DFT results

| Crystal | Space group | Case | Method | Calculated Eg [eV] |
|---|---|---|---|---|
| monoclinic IrPtGe2 | No. 11 | (010) surface, 3.7 Å thick film | HSE06 | 0.00 |
| La4YGa5 | P4/mmm | (101) surface, 7.2 Å film | HSE12s | 0.00 |
| Ta3WMn2 | - | (101)-cut slab, t_film ≈ 12 Å, surface ∥ parent {310}_cubic | HISS | 0.00 |
| tetragonal Y2NiAl4Si2 | No. 139 | (001) surface, 9.5 Å thick film | LDA | 0.00 |